{"compound": "Ti7MnGe4", "space_group": "C2/m, monoclinic", "method": "GGA-PBEsol", "minimum first-shell distance around Mn [Å]": 2.522, "longest Mn bond length in the first coordination shell [Å]": 2.545}
{"compound": "ZrTi2CuN", "space_group": "P4/mmm, tetragonal", "method": "PET-OMAD-S (machine-learned potential)", "bulk modulus B_0 [GPa]": 158}